Calculated properties

## CeRuFe (Imma)
PBEsol results
computed band gap: 0.00 eV

## Rh2Co3 (Fmmm), at 5 GPa
PBEsol results
volume per atom: 11.9 Å3/atom

## ScZrTaO6 (P42nm)
mBEEF results
remark: doubtful: it includes the strain energy of another functional's geometry
enthalpy of formation: -3.52 eV atom⁻¹

## RuPN (Cm)
PET-OMat-S (machine-learned potential) results
enthalpy of formation: -0.17 eV atom⁻¹